Computed values

rev-vdW-DF2 gives the band of the antisymmetric C-H stretch of CH3 bonded to N (the lower in wavenumber of 2 such; 5 modes per cell) at the reacting site after the step O-SiMe3* + ZrCp(NMe2)3 → O-Zr(C5H5)(NMe2)2* + SiMe3(NMe2) (earlier: SiMe3(NMe2) binds at O-H and loses NMe2 as HNMe2) on hydroxylated (101) face of α-cristobalite SiO<sub>2</sub> with 4.9 OH nm⁻² present as single silanols (cell area 1.6 nm²) (remark: the product may have lower forms) an average length of the stretching bonds of 1.109 Å.